{"formula": "reaction Ru(Me-amd)2(CO)2* + O* → Ru(Me-amd)(CO)2* + CH3NC(CH3)(O)NCH3* on Ru(10-15)", "case": "Me-amd: N,N'-dimethylacetamidinate", "xc": "harmonic transition-state theory on RPBE//rev-vdW-DF2", "remark": "a much lower path may exist; only an estimate, as no saddle converged; further bonds break past the saddle", "log₁₀(k_1/s⁻¹), forward step, per site with θ = 1 for each adsorbed reactant, T = 200 °C": -13.6, "log₁₀(k_1/s⁻¹), forward step, per site with θ = 1 for each adsorbed reactant, T = 300 °C": -8.7, "log₁₀(k_1/s⁻¹), forward step, per site with θ = 1 for each adsorbed reactant, T = 400 °C": -5.2, "log10 of the reverse rate constant in s⁻¹ at 300 °C, per site at unit coverages": -8.3}
{"formula": "step Al(CH3)(ad) + H(ad) → CH4(ad) + Al(ad) on the Mo (110) facet", "xc": "harmonic transition-state theory on optB88-vdW//rev-vdW-DF2", "remark": "the same calculation in rev-vdW-DF2 missed its lab check on barriers; only an estimate, as no saddle converged", "log₁₀(k_1/s⁻¹), forward step, per site with θ = 1 for each adsorbed reactant, T = 200 °C": -3.7, "log₁₀(k_1/s⁻¹), forward step, per site with θ = 1 for each adsorbed reactant, T = 300 °C": -1.2, "log₁₀(k_1/s⁻¹), forward step, per site with θ = 1 for each adsorbed reactant, T = 400 °C": 0.6, "log10 of the reverse rate constant in s⁻¹ at 300 °C, per site at unit coverages": 3.6}